First-principles data

Task: estimate the PBEsol result for Ag2CdI4 [I-42m] (remark: without LO-TO splitting).
Answer: highest optical phonon frequency at Γ 144 cm^-1

Q: What does SevenNet-0 (machine-learned potential) give for cubic Co4GaLu [F-43m]?
A: The atomic volume is 13.5 A^3/atom.